melt-quenched amorphous InGaZnO4 (quench rate 3 K/ps), O atom (neighbours Zn at 1.95 Å (which has 3 O), Zn at 1.95 Å (4 O), Zn at 2.09 Å (5 O), In at 2.10 Å (5 O); 2.7 Å from the defect) at an O vacancy holding two H (charge 0; as two H on metals; the missing O was bonded to 1 In, 1 Ga and 1 Zn; nearest metals Zn at 2.1 Å, In at 2.1 Å, Zn at 2.7 Å, Ga at 3.0 Å and Ga at 3.1 Å) / LAK on r2SCAN geometries (remark: such values missed their lab check; a learned potential made the glass) / C_Q (e²qQ/h) of ¹⁷O: -2.03 MHz / quadrupole asymmetry parameter η: 0.72
a-InZnO (In:Zn = 5:1), O atom (neighbours In at 2.14 Å (which has 6 O), In at 2.20 Å (5 O), In at 2.21 Å (6 O), In at 2.23 Å (6 O); 3.87 Å from the defect) at interstitial H (charge -1; as H on metal; nearest metals In at 1.9 Å, In at 2.0 Å, In at 2.7 Å, In at 2.9 Å and In at 3.4 Å) / r2SCAN (remark: such values missed their lab check; a learned potential made the glass; usually not the lowest form at this charge; includes a lasting rearrangement of the glass) / C_Q (e²qQ/h) of ¹⁷O: -1.74 MHz / quadrupole asymmetry parameter η: 0.74
amorphous Ga2O3, O atom (bonded to 3 Ga at 1.81 to 1.94 Å) (the higher in coupling of 2 such), defect-free, quenched sample 1 / r2SCAN (remark: such values missed their lab check; a learned potential made the glass) / C_Q (e²qQ/h) of ¹⁷O: 5.81 MHz / quadrupole asymmetry parameter η: 0.24
amorphous 2:1:2 indium-gallium-zinc oxide, O atom (bonded to 3 In; 1.64 Å from the defect) at interstitial H (charge +1; as a hydroxyl; nearest metals In at 2.6 Å, Zn at 2.7 Å, In at 2.7 Å, In at 2.7 Å and In at 2.8 Å) / r2SCAN (remark: such values missed their lab check; a learned potential made the glass; the sign means little, as η is near 1) / C_Q (e²qQ/h) of ¹⁷O: 4.39 MHz / quadrupole asymmetry parameter η: 0.97
a-In2O3, O atom (bonded to 3 In; 2.67 Å from the defect) at interstitial H (charge +1; as a hydroxyl; nearest metals In at 2.6 Å, In at 2.6 Å, In at 2.7 Å, In at 3.1 Å and In at 3.3 Å) / r2SCAN (remark: such values missed their lab check; a learned potential made the glass) / C_Q (e²qQ/h) of ¹⁷O: 4.56 MHz / quadrupole asymmetry parameter η: 0.71
amorphous 5:1:6 indium-gallium-zinc oxide, O atom (bonded to 3 In and 1 Ga at 1.88 to 2.26 Å), undefected host, quenched structure no. 4 / HSE06 on r2SCAN geometries (remark: such values missed their lab check; a learned potential made the glass) / C_Q (e²qQ/h) of ¹⁷O: -1.97 MHz
amorphous 3:1:2 indium-gallium-zinc oxide, O atom (bonded to 2 In and 2 Zn at 1.98 to 2.17 Å), undefected host, quenched structure no. 3 / r2SCAN with semicore states (remark: such values missed their lab check; a learned potential made the glass) / C_Q (e²qQ/h) of ¹⁷O: -2.78 MHz
amorphous 2:1:3 indium-gallium-zinc oxide, O atom (bonded to 2 In and 2 Zn; 3.22 Å from the defect) at an O vacancy (charge 0; the missing O was bonded to 2 In and 1 Zn; nearest metals Zn at 1.7 Å, In at 1.9 Å, In at 2.1 Å, In at 3.3 Å and Zn at 3.5 Å) / LAK on r2SCAN geometries (remark: such values missed their lab check; a learned potential made the glass; it may ionize in a larger cell) / C_Q (e²qQ/h) of ¹⁷O: -1.74 MHz
a-GaZnO (Ga:Zn = 1:5), O atom (bonded to 3 Zn; 3.74 Å from the defect) at an O vacancy (charge +2; the missing O was bonded to 4 Zn; nearest metals Zn at 2.3 Å, Zn at 2.7 Å, Zn at 2.8 Å, Zn at 3.4 Å and Zn at 3.7 Å) / HSE06 on r2SCAN geometries (remark: such values missed their lab check; a learned potential made the glass) / C_Q (e²qQ/h) of ¹⁷O: 4.10 MHz
amorphous In-Ga-Zn oxide (In:Ga:Zn = 1:1:4), O atom (bonded to 2 In and 2 Zn; 3.17 Å from the defect) at interstitial H (charge -1; as a hydroxyl; nearest metals Ga at 2.5 Å, In at 2.5 Å, In at 2.6 Å, In at 2.7 Å and Zn at 2.8 Å) / HSE06 on r2SCAN geometries (remark: such values missed their lab check; a learned potential made the glass; it may ionize in a larger cell; metals trap two of the electrons, and in HSE06 such forms are almost never as stable as charge +1; includes a lasting rearrangement of the glass) / C_Q (e²qQ/h) of ¹⁷O: 2.94 MHz
amorphous 10:1:1 indium-gallium-zinc oxide, O atom (bonded to 2 In and 1 Zn; 2.87 Å from the defect) at an O vacancy (charge 0; the missing O was bonded to 3 In; nearest metals In at 2.0 Å, In at 2.1 Å, In at 2.3 Å, In at 2.9 Å and Zn at 3.2 Å) / HSE06 on r2SCAN geometries (remark: such values missed their lab check; a learned potential made the glass; it may ionize in a larger cell) / C_Q (e²qQ/h) of ¹⁷O: 4.92 MHz
amorphous 3:2:1 indium-gallium-zinc oxide, O atom (bonded to 1 In, 1 Ga and 1 Zn; to 1 In and 2 Ga without the defect; 3.13 Å from the defect) at an O vacancy (charge +2; the missing O was bonded to 3 In and 1 Ga; nearest metals Ga at 2.1 Å, In at 2.3 Å, In at 2.4 Å, In at 2.8 Å and Zn at 2.9 Å) / LAK on r2SCAN geometries (remark: such values missed their lab check; a learned potential made the glass; includes a lasting rearrangement of the glass) / C_Q (e²qQ/h) of ¹⁷O: 4.50 MHz
amorphous 1:3:6 indium-gallium-zinc oxide, O atom (bonded to 1 In, 1 Ga and 2 Zn at 1.89 to 2.48 Å), undefected host, quenched structure no. 4 / r2SCAN with semicore states (remark: such values missed their lab check; a learned potential made the glass; the sign means little, as η is near 1) / C_Q (e²qQ/h) of ¹⁷O: -4.22 MHz
a-InGaO (In:Ga = 1:5), O atom (bonded to 4 Ga at 1.88 to 2.30 Å), undefected host, quenched structure no. 1 / HSE06 on r2SCAN geometries (remark: such values missed their lab check; a learned potential made the glass) / C_Q (e²qQ/h) of ¹⁷O: -4.19 MHz
amorphous In-Ga-Zn oxide (In:Ga:Zn = 5:1:3), O atom (bonded to 3 In; 3.98 Å from the defect) at interstitial H (charge -1; as H on metal; nearest metals Zn at 1.7 Å, Ga at 1.7 Å, Zn at 2.8 Å, Zn at 2.9 Å and Ga at 3.1 Å) / r2SCAN (remark: such values missed their lab check; a learned potential made the glass; usually not the lowest form at this charge; includes a lasting rearrangement of the glass) / C_Q (e²qQ/h) of ¹⁷O: -4.16 MHz / quadrupole asymmetry parameter η: 0.82
amorphous Ga-Zn oxide (Ga:Zn = 1:2), O atom (bonded to 1 Ga and 2 Zn; 2.84 Å from the defect) at interstitial H (charge -1; as H on metal; nearest metals Zn at 1.6 Å, Zn at 1.7 Å, Zn at 2.9 Å, Ga at 3.0 Å and Zn at 3.2 Å) / LAK on r2SCAN geometries (remark: such values missed their lab check; a learned potential made the glass; usually not the lowest form at this charge) / C_Q (e²qQ/h) of ¹⁷O: 4.33 MHz
a-GaZnO (Ga:Zn = 5:1), O atom (bonded to 3 Ga and 1 Zn at 1.83 to 2.24 Å), undefected host, quenched structure no. 1 / r2SCAN with semicore states (remark: such values missed their lab check; a learned potential made the glass; the sign means little, as η is near 1) / C_Q (e²qQ/h) of ¹⁷O: 4.04 MHz
amorphous In-Ga-Zn oxide (In:Ga:Zn = 3:1:1), O atom (bonded to 2 In and 2 Zn; 3.52 Å from the defect) at an O vacancy (charge +2; the missing O was bonded to 2 In and 1 Zn; nearest metals In at 2.6 Å, In at 2.6 Å, Zn at 2.9 Å, Ga at 3.1 Å and In at 3.5 Å) / HSE06 on r2SCAN geometries (remark: such values missed their lab check; a learned potential made the glass; includes a lasting rearrangement of the glass) / C_Q (e²qQ/h) of ¹⁷O: 3.28 MHz
amorphous 2:2:1 indium-gallium-zinc oxide, O atom (bonded to 2 In and 1 Ga at 1.85 to 2.12 Å), undefected host, quenched structure no. 6 / HSE06 on r2SCAN geometries (remark: such values missed their lab check; a learned potential made the glass) / C_Q (e²qQ/h) of ¹⁷O: 4.75 MHz
a-InZnO (In:Zn = 1:3), O atom (bonded to 1 In and 3 Zn; 3.32 Å from the defect) at an O vacancy holding one H (charge -1; as H on metal; the missing O was bonded to 3 In and 1 Zn; nearest metals In at 1.7 Å, Zn at 2.0 Å, Zn at 2.2 Å, Zn at 2.7 Å and Zn at 3.0 Å) / LAK on r2SCAN geometries (remark: such values missed their lab check; a learned potential made the glass; it may ionize in a larger cell; metals trap two of the electrons, and in HSE06 such forms are almost never as stable as charge +1) / C_Q (e²qQ/h) of ¹⁷O: 2.86 MHz
a-InGaO (In:Ga = 2:1), O atom (bonded to 3 In and 1 Ga; 2.95 Å from the defect) at an O vacancy (charge +2; the missing O was bonded to 2 In and 1 Ga; nearest metals Ga at 1.8 Å, In at 2.5 Å, In at 2.6 Å, In at 2.9 Å and In at 3.4 Å) / HSE06 on r2SCAN geometries (remark: such values missed their lab check; a learned potential made the glass; includes a lasting rearrangement of the glass) / C_Q (e²qQ/h) of ¹⁷O: 2.01 MHz
amorphous 1:2:1 indium-gallium-zinc oxide, O atom (bonded to 2 In and 1 Ga at 1.79 to 2.20 Å), undefected host, quenched structure no. 1 / r2SCAN with semicore states (remark: such values missed their lab check; a learned potential made the glass) / C_Q (e²qQ/h) of ¹⁷O: 5.58 MHz
amorphous In-Ga-Zn oxide (In:Ga:Zn = 4:2:3), O atom (bonded to 1 Ga and 2 Zn; 3.41 Å from the defect) at an O vacancy holding two H (charge +2; as one H on metal and a hydroxyl; the missing O was bonded to 3 In; nearest metals In at 2.1 Å, In at 2.5 Å, Zn at 2.8 Å, In at 2.9 Å and Zn at 3.4 Å) / HSE06 on r2SCAN geometries (remark: such values missed their lab check; a learned potential made the glass) / C_Q (e²qQ/h) of ¹⁷O: 4.51 MHz
amorphous In-Ga oxide (In:Ga = 3:1), O atom (bonded to 3 In and 1 Ga; 2.62 Å from the defect) at an O vacancy (charge 0; the missing O was bonded to 1 In and 2 Ga; nearest metals Ga at 2.0 Å, In at 2.0 Å, Ga at 2.7 Å, Ga at 3.2 Å and In at 3.5 Å) / LAK on r2SCAN geometries (remark: such values missed their lab check; a learned potential made the glass) / C_Q (e²qQ/h) of ¹⁷O: 2.98 MHz